First-principles data

Al5Ni2Co2Rh [No. 123], (101) facet, 8.4 Å film by DFT (PBEsol) => γ_surf 2.72 J m⁻²